DFT results

Crystal, Symmetry, Case, experiment, Theory, Remark, Result
triclinic Cu2Mo4O13, P-1, -, -, r²SCAN, -, net magnetic moment 0.0 μB per atom
rhombohedral Ta2W2O11, R-3m, -, -, r2SCAN+rVV10, -, formation energy -2.7 eV per atom
rutile VO2, P42/mnm, "(110) surface, sites: 1", -, the study of adsorption in the RPA (on RPBE's orbitals and r2SCAN's structures), -, adsorption energy of CO in the RPA -0.36 eV
Mg2ZnF6, P42/mnm, -, -, r²SCAN, -, shear modulus 48 GPa; Young's modulus 126 GPa
TcBe3, P63/mmc, (10-10) surface, -, r²SCAN, -, surface energy 1.9 J/m²
HfNi2Cu4Ga6, Immm, -, -, GGA-PBEsol, -, bulk modulus 144 GPa
orthorhombic Ti7In2B12, Fmm2, -, -, GGA-PBEsol, -, volume 10 Å³ per atom
Cd31RhTe24Se8, Cmm2, -, -, r2SCAN+rVV10, -, bulk modulus 45 GPa
KSrPaZrO6, P21, -, -, r²SCAN, -, net magnetic moment 0.0 μB per atom
tetragonal ordered CuTe0.5Se0.25S0.25(112) slab, I-42m, slab: large, -, r²SCAN, -, adsorption energy of H by r2SCAN -0.54 eV; adsorption energy of OOH by r2SCAN 4.12 eV; adsorption energy of H less that of OOH by r2SCAN -4.66 eV
wurtz-stannite Ag2CdGeS4, -, -, -, r²SCAN, -, formation energy -0.4 eV per atom
trigonal ZnGa11N12(11-20) slab, P31m, slab: large, -, RPBE, -, adsorption energy of F by RPBE 0.15 eV
triclinic Ti16V7SiO40, P-1, -, -, r2SCAN+U, -, volume 11 Å³ per atom
PbAl2S3, P-3m1, -, -, r²SCAN, -, volume 23 Å³ per atom
cubic U4Tc7Ge6(211) slab, Im-3m, -, -, RPBE, -, adsorption energy of whole N2 in RPBE -0.62 eV
NiWO4, P2/c, -, -, r²SCAN, -, density 8.00 g/cm³; energy above competing phases -60 meV/atom
CaSnAs2, I-42d, -, -, HSE06+D3, -, volume 27 Å³ per atom
beta-plumbous oxide, Pbcm, against: water, "band gap 2.7 eV (orthorhombic, indirect)", G0W0@r2SCAN, -, calculated band gap by G0W0 3.11 eV
orthorhombic PtSnTe, Pca2_1, -, -, r²SCAN, -, net magnetic moment 0.0 μB per atom
trigonal Co8Ga7Ge5, P3m1, -, -, r²SCAN, the magnetic order is undecided, net magnetic moment 0.0 μB per atom
triclinic SrMnSiO5, P-1, -, -, r²SCAN, -, lead of parallel spins over the best other order -35 meV per magnetic atom
rhombohedral Sc2Mg2Zr2Nb4NiAl9, R-3m, -, -, r²SCAN, -, volume 17 Å³ per atom
tetragonal MnScVO4, P4_122, -, -, r²SCAN, -, bulk modulus 168 GPa
tetragonal Ba3SnS5, P4/ncc, -, -, r²SCAN, -, bulk modulus 29 GPa
orthorhombic BaSr2Sc6Zr6Sb6S3, Pmmn, -, -, r²SCAN, -, formation energy -1.2 eV per atom
rhombohedral InGeTe, R-3m, -, -, r2SCAN+rVV10, -, volume 31 Å³ per atom
Ni2CrTh4N7, Immm, -, -, r2SCAN+rVV10, -, density 10.60 g/cm³; energy above competing phases 59 meV/atom; cohesive energy 6.57 eV/atom; states at Fermi level 0.30 per eV per atom
zinc-blende gallium monoarsenide, -, H_i, -, "r2SCAN, against HSE06's band edges", -, "defect's donor level, below the conduction-band bottom 0.53 eV; defect's acceptor level, above the valence-band top 0.83 eV; defect's deepest level, from the nearer band edge 0.53 eV; formation energy of interstitial H⁺ at the valence-band top, from H2 gas 1.49 eV"
monoclinic Sc2Ir3Al9, C2/c, -, -, r²SCAN, -, volume 16 Å³ per atom
cubic RhAuZn2, Fm-3m, -, -, r²SCAN, -, net magnetic moment 0.0 μB per atom
monoclinic Sr2ZnGe, P2_1/m, -, -, r²SCAN, -, volume 30 Å³ per atom
Fe3B4, Immm, -, -, r²SCAN, -, net magnetic moment 0.0 μB per atom